First-principles data

compound	case	method	minimum Ta–F bond length [Å]	maximum Ta–F bond length [Å]	d_Ta-H [Å]	vertical offset Δz from the highest non-H atom of the pre-adsorption surface [Å]
hydrogen-passivated Si(111) surface with one H per outermost Si atom	Ta atom (bonded to 5 F and H) of intact adsorbed TaF5, coverage 0.87 per nm²	r2SCAN+rVV10	1.84	1.88	2.11	3.5